Computed values

When NbNi4Ir [F-43m] is calculated with GGA-PBE, the crystal density is 11.67 g cm⁻³, the decomposition energy (negative if stable) is 4 meV/atom, the E_coh per atom is 5.83 eV/atom and the DOS at EF is 1.13 per eV per atom.

We ran r2SCAN+U+rVV10 on CrOF [P21/m] and found that its crystal density is 4.24 g cm⁻³ and its decomposition energy (negative if stable) is 194 meV/atom.

When 4H-SiC, doped with 10^18.8 cm⁻³ Al, grown at 1700 °C with anion share 1 and 10^−1 bar of hydrogen is calculated with HSE06 with charged-cell correction (remark: hydrogen from H2 or its compound with the anion, whichever gives it the lower chemical potential), the acceptor ionization energy is 0.213 eV.

We ran VASP (PBEsol) on a crystal of WS2 grown under hydrogen at 10^0 bar, anion share 0.75 and a temperature of 1100 °C, with tantalum doping of 10^20.7 per cm³ (remark: hydrogen from H2 or its compound with the anion, whichever gives it the lower chemical potential) and found that its log₁₀(p/cm⁻³) is 20.70 and its dopant supersaturation is -0.230 eV.